Computed values

Crystal  Space group  Functional  Result
lead sulphide  Pm-3m  r2SCAN  mean Pb Bader volume 22.8 Å^3; mean S Bader volume 25.3 Å^3
In6RhZn2Zr2  P4/mmm  r2SCAN  average QTAIM charge of Zr 1.21 e; average QTAIM charge of Rh -0.95 e; average QTAIM charge of Zn -0.43 e; average QTAIM charge of In -0.10 e
HfMgRh4Sc2  R-3m  r2SCAN  absorption cross section per unit volume of a small sphere in water from 400 to 700 nm 20 μm²/μm³; absorption cross section per unit volume of a small sphere in water from 700 to 1350 nm 5.4 μm²/μm³
germanium ditelluride  C2/c  r2SCAN+rVV10  interband part of Im ε(ω) at a photon energy of 3 eV 6.3; interband part of Im ε(ω) at a photon energy of 5 eV 9.8
Ba2OSc2Sn2  I4/mmm  r2SCAN  mean Ba Bader volume 30.9 Å^3; mean Sc Bader volume 12.3 Å^3; mean Sn Bader volume 46.4 Å^3; mean O Bader volume 15.4 Å^3
Co2InNb2Sb  I-42d  r2SCAN  electron effective mass m* 1.40 m_e
MoRu6Sc5  Immm  r2SCAN  electronic density of states at the Fermi level N(EF) 0.45 per eV per atom
Ti6Co16Si7  Fm-3m  r2SCAN  bulk modulus 200 GPa